Calculated properties

PtSc/ZrO2 was studied in r²SCAN with HSE06 band edges (remark: a learned potential made the glass; doubtful), where its p-type SBH equals 4.233 eV.